First-principles data

KGaSe2 (I-42d, #122) was studied in DFT (LDA), where its formation energy equals -0.92 eV per atom. HfAuIn (F-43m, #216) was studied in DFT-r2SCAN, where its volume equals 22.1 Å³ per atom. Within BEEF-vdW, In2Sb2Te3Se3 (Pm, #6) (remark: doubtful) is found to have a hole mass (harmonic mean over directions) of 0.418 m_e. Within MS1, CsClF2 (R-3m) is found to have a formation energy of -1.74 eV per atom. Within DFT-PBEsol, CsMg2Cd2Bi3 (P4mm) is found to have an elastic constant C44 of 3.20 GPa, a Poisson's ratio (Hill average) of 0.361, a longitudinal speed of sound in a polycrystal of 2.228 km/s, a transverse speed of sound in a polycrystal of 1.039 km/s and an elastic Debye temperature of 109.0 K. Within DFT-r2SCAN, GaAlAsBi (P3m1, #156) (remark: without LO-TO splitting) is found to have a highest zone-center phonon frequency of 310 cm⁻¹. CoFe7 (Fm-3m, #225) was studied in PBEsol+SOC (remark: doubtful), where its net magnetic moment equals 0.33 μB per atom. CsGeO6I (P312) was studied in DFT-PBEsol (remark: without LO-TO splitting), where its highest zone-center phonon frequency equals 682 cm⁻¹.